HSE06, on the structure from r2SCAN+U predicts that LiNbO3-type nickel titanate has an optical dielectric constant of 5.23. r2SCAN+U gives Zn₃Mn₅O₈ (space group P4̄) a mean atomic volume of 12.7 Å³/atom. r2SCAN gives Bi₃Rh₃O₁₁(001) (space group Pmn2₁) a surface energy of 0.70 J/m2. Boltzmann equation in PET-MAD, on a structure that the potential relaxed and DFT didn't gives CsCuO (space group Pnma) (temperature: 300) an average lattice thermal conductivity at room temperature from the Boltzmann transport equation with a machine-learned potential of 1.02 W m⁻¹ K⁻¹, a phonon thermal conductivity in the direction of highest conductivity at room temperature from Boltzmann transport calculations with an ML potential of 1.96 W m⁻¹ K⁻¹, a LTC in the most thermally resistive direction at room temperature from the phonon Boltzmann equation with MLIP force constants of 0.53 W m⁻¹ K⁻¹, a κL,max/κL,min at room temperature (MLIP, BTE) of 3.66, a mean lattice contribution to the thermal conductivity at room temperature with all elements monoisotopic (Boltzmann equation, machine-learnt potential) of 1.03 W m⁻¹ K⁻¹ and an avg. phonon linewidth/frequency (300 K, BTE, ML potential) of 6.98 %. r2SCAN gives NaZnBiSb (space group I4/mmm) a mean atomic volume of 28.2 Å³/atom. r2SCAN+rVV10 predicts that Tl2BaSnTe4 (space group I-42m) has a total magnetic moment per atom of 0.00 μB per atom. r2SCAN gives Ag₃AsS₄ (silver thioarsenate) (space group Pmn2₁) a mass per unit volume of 4.84 g/cm³, a decomposition energy (negative if stable) of -2 meV atom⁻¹ and an energy of cohesion of 3.06 eV atom⁻¹. r2SCAN predicts that Pd₄ZnAl₃ (space group P4/mmm) has a second-largest principal plasma energy ħω_p as a fraction of the largest of 1, a solar absorptance αs (flat surface) of 24 %, a T_vis (daylight, 10 nm thick film) of 65 %, a −ε′/ε″ (800 nm) of 5.88, a reflectance (800 nm) of 93 % and a reflectance difference between polarizations at 800 nm of 2 points.